First-principles data

* Mn3B4 (Immm): PBEsol+DMFT largest screened d-shell local moment in the paramagnetic phase 1.522 μB, highest instantaneous on-site magnetic moment of the d electrons 2.368 μB, effective mass enhancement 3.970
* LuMn$_2$Si$_2$ (I4/mmm): PBEsol+DMFT largest screened d-shell local moment in the paramagnetic phase 2.004 μB, highest instantaneous on-site magnetic moment of the d electrons 2.648 μB
* Mg$_2$FeIr$_4$Ge$_3$ (P$\bar{4}$m2): PBEsol+DMFT largest screened d-shell local moment in the paramagnetic phase 2.330 μB, highest instantaneous on-site magnetic moment of the d electrons 2.608 μB
* ThCr2Si2-type LaCo$_2$Si$_2$ (I4/mmm): PBEsol+DMFT largest screened d-shell local moment in the paramagnetic phase 0.185 μB, highest instantaneous on-site magnetic moment of the d electrons 1.393 μB, effective mass enhancement 1.271
* FeCo$_5$Ga$_4$ (P4/mmm), under biaxial strain of -0.8% in the (100) plane: PBEsol+DMFT largest screened d-shell local moment in the paramagnetic phase 2.509 μB, highest instantaneous on-site magnetic moment of the d electrons 2.734 μB
* Mn3Pb3Se5Te (P3m1): PBEsol+DMFT largest screened d-shell local moment in the paramagnetic phase 4.830 μB, highest instantaneous on-site magnetic moment of the d electrons 4.848 μB
* hexagonal titanium diboride: PBEsol+DMFT largest screened d-shell local moment in the paramagnetic phase 0.077 μB, highest instantaneous on-site magnetic moment of the d electrons 1.552 μB, effective mass enhancement 1.085
* Co3Si (P63/mmc), +2% uniaxial strain along [0001]: PBEsol+DMFT largest screened d-shell local moment in the paramagnetic phase 0.288 μB, highest instantaneous on-site magnetic moment of the d electrons 1.441 μB, effective mass enhancement 1.572
* AgNiRhCl$_6$ (P$\bar{3}$1m), constrained to the KNiRhCl$_6$ lattice: PBEsol+DMFT largest screened d-shell local moment in the paramagnetic phase 1.877 μB, highest instantaneous on-site magnetic moment of the d electrons 1.910 μB
* TaV$_2$C$_2$ (R$\bar{3}$m), under biaxial strain of -0.8% in the (11$\bar{2}$0) plane: PBEsol+DMFT largest screened d-shell local moment in the paramagnetic phase 0.141 μB, highest instantaneous on-site magnetic moment of the d electrons 1.773 μB, effective mass enhancement 1.202
* Ni4InSn2Sb (Pmm2), on the lattice of Au4InSn2Sb: PBEsol+DMFT (remark: doubtful: a control may not isolate what it is meant to, or may not be quite as described) largest screened d-shell local moment in the paramagnetic phase 0.176 μB, highest instantaneous on-site magnetic moment of the d electrons 0.998 μB, effective mass enhancement 1.495
* AlB2-type niobium diboride, sheared by +4.5% between the [1$\bar{1}$00] and [11$\bar{2}$0] axes: PBEsol+DMFT largest screened d-shell local moment in the paramagnetic phase 0.053 μB, highest instantaneous on-site magnetic moment of the d electrons 1.678 μB, effective mass enhancement 1.062
* wolframite nickel tungstate, +1.5% axial strain in the [010] direction: PBEsol+DMFT largest screened d-shell local moment in the paramagnetic phase 1.853 μB, highest instantaneous on-site magnetic moment of the d electrons 1.897 μB
* Fe$_3$Co$_2$Sn$_3$ (R3m), at 3 GPa: PBEsol+DMFT largest screened d-shell local moment in the paramagnetic phase 2.504 μB, highest instantaneous on-site magnetic moment of the d electrons 2.703 μB
* Fe$_3$RhSi$_4$ (R3): PBEsol+DMFT largest screened d-shell local moment in the paramagnetic phase 0.461 μB, highest instantaneous on-site magnetic moment of the d electrons 1.664 μB, effective mass enhancement 1.650
* BaLuMn$_2$O$_6$ (P4/mmm): PBEsol+DMFT largest screened d-shell local moment in the paramagnetic phase 3.367 μB, highest instantaneous on-site magnetic moment of the d electrons 3.548 μB